DFT results

Experiment gives Ba4Si23 (Pm-3n) a band gap of 0 eV (clathrate, a metal, no gap). According to r²SCAN, Ba4Si23 in Pm-3n has a calculated bandgap energy of 0.00 eV.